Simulation summary

| formula | space group | system | theory | result |
|---|---|---|---|---|
| Sc2CF2 | P-3m1 | sheet, 1 layer | HSE06+D3 | electron affinity 3.5 eV |
| orthorhombic PbSbO₂I | Cmcm | - | hybrid DFT (HSE06) | average volume per atom 22 Å³ per atom |